{"compound": "bare NiO(100)", "system": "etch step CCl4(g) → CCl3 (on 2 Ni) + Cl (on 1 Ni), where the CCl3 is held only through its Cl, with no bond from its C to the surface (CCl4 breaking its C-Cl bond), 1.38 nm² cell", "method": "r2SCAN+rVV10", "remark": "no Hubbard U", "Bader charge of the reacting Ni at the TS [e]": 1.26, "Bader charge of the reacting O at the TS [e]": -1.23, "Bader charge of the reacting C at the TS [e]": 0.45, "Bader charge of the reacting Cl at the TS [e]": -0.54}